r2SCAN gives BaIrZn3 (No. 129) a Bader partial charge averaged over Ba sites of 1.32 e, a Bader partial charge averaged over Ir sites of -1.39 e and a Bader partial charge averaged over Zn sites of 0.03 e.
r2SCAN gives Am3SbO3 (C2/m) a Bader partial charge averaged over Am sites of 1.74 e, a Bader partial charge averaged over Sb sites of -1.22 e and a Bader partial charge averaged over O sites of -1.33 e.
r2SCAN predicts that Ba2Pd6BiP (No. 59) has a Bader partial charge averaged over Ba sites of 1.33 e, a Bader partial charge averaged over Pd sites of -0.42 e, a Bader partial charge averaged over Bi sites of -0.10 e and a Bader partial charge averaged over P sites of -0.04 e.
r2SCAN+rVV10 gives C24H20Cl2O2 (No. 2) a Bader partial charge averaged over C sites of 0.07 e, a Bader partial charge averaged over H sites of 0.05 e, a Bader partial charge averaged over O sites of -1.18 e and a Bader partial charge averaged over Cl sites of -0.23 e.
r2SCAN gives Hf2NbGe2 (No. 127) a Bader partial charge averaged over Hf sites of 1.35 e, a Bader partial charge averaged over Nb sites of 0.34 e and a Bader partial charge averaged over Ge sites of -1.52 e.
r2SCAN+rVV10 predicts that Cs3Pb2PaTe6 (No. 12) has a Bader partial charge averaged over Cs sites of 0.76 e, a Bader partial charge averaged over Pb sites of 0.80 e, a Bader partial charge averaged over Pa sites of 1.94 e and a Bader partial charge averaged over Te sites of -0.97 e.
r2SCAN+rVV10 predicts that C13H11Br2NO (No. 2) has a Bader partial charge averaged over C sites of 0.08 e, a Bader partial charge averaged over H sites of 0.21 e, a Bader partial charge averaged over O sites of -1.24 e, a Bader partial charge averaged over N sites of -1.37 e and a Bader partial charge averaged over Br sites of -0.39 e.
r2SCAN gives Sc6Co5Pt (No. 65) a Bader partial charge averaged over Sc sites of 1.47 e, a Bader partial charge averaged over Co sites of -1.34 e and a Bader partial charge averaged over Pt sites of -2.14 e.
r2SCAN+rVV10 gives AgNO2 (Imm2) a Bader partial charge averaged over Ag sites of 0.72 e, a Bader partial charge averaged over N sites of 0.47 e and a Bader partial charge averaged over O sites of -0.59 e.
r2SCAN+rVV10 gives Fr2CdS2 (No. 72) a Bader partial charge averaged over Fr sites of 0.79 e, a Bader partial charge averaged over Cd sites of 0.82 e and a Bader partial charge averaged over S sites of -1.20 e.
r2SCAN+rVV10 predicts that CdAl2I8 (No. 12) has a Bader partial charge averaged over Cd sites of 0.91 e, a Bader partial charge averaged over Al sites of 2.19 e and a Bader partial charge averaged over I sites of -0.66 e.
r2SCAN predicts that Cr3Si-type Mo3Os has a Bader partial charge averaged over Mo sites of 0.45 e and a Bader partial charge averaged over Os sites of -1.36 e.